Computed values

[r2SCAN] NaRb3Ge4 [Cc, no. 9]: energy of formation = -0.25 eV per atom
[r2SCAN, from the Fermi surface] AlTa2C MAX phase: mean plasma frequency = 5.07 eV
[PBEsol] MgAgGe [P4/nmm]: net moment = 0.00 μB per atom
[r2SCAN] Hg5Ca7O6Br12 [Pm, no. 6]: electronic permittivity by r2SCAN = 3.74
[r2SCAN] LiIrBe2 [Fm-3m]: volume = 10.2 Å³ per atom
[r2SCAN] KPb2 [Fd-3m]: energy of formation = -0.26 eV per atom
[r2SCAN] Li2NiZnGa2 [P-3m1]: net moment = 0.00 μB per atom
[r2SCAN, averaged at 300 K] TeS7 [Cm, no. 8]: mean hole mass = 5.04 mₑ